Computed values

formula; symmetry; case; theory; remark; ¹¹B Fermi contact term A_iso [MHz]; ¹¹B anisotropic hyperfine constant b (A∥ = a + 2b) [MHz]
BN; F-43m; Mn on B's site, charge -1, spin 5/2, about Td symmetry, nucleus: B with 4 N at 1.56 to 1.57 Å, 4.44 Å from the atom with the most spin, mean of 12 alike; r2SCAN on HSE06 geometries; in a test radical the isotropic part was over 25% off the all-electron value; -0.03; 0.28